Computed values

With PBE0-D3(BJ)//ωB97X-D3(BJ), we obtain for the dissociative attachment process e + SiH2I2 → H⁻ + SiHI2 in the gas phase (remark: not checked against measurements) a 0 K thermochemical threshold energy of 2.89 eV.
Calculations on the hcp Ru(0001) / Pd3Si-terminated Fe2P-type Pd2Si(0001) junction (listed from the bottom up, matched at 16:3 surface cells, strained by up to 1.8%, each crystal's close-packed rows turned from the last one's by 21°) with r2SCAN + Landauer transport (remark: this method missed its lab check on sharp joins of pure metals; an idealized interface; may not be converged) yield a RA product of 2.42 fΩ m², a mean electron reflection probability for incidence from the lower Ru of 84.0 %, an average reflection probability of electrons arriving from the overlying Pd2Si of 45.0 % and a Landauer G/A of 0.2664 ×10¹⁵ S/m².